Calculated properties

We ran GGA-PBEsol on monoclinic BaSrCa<sub>2</sub>S<sub>8</sub> [P2] and found that its total (electronic + ionic) dielectric constant is 11.3. We ran r²SCAN on tetragonal Ti<sub>5</sub>WGa<sub>2</sub> [I4/mmm] and found that its enthalpy of formation is -0.31 eV/atom.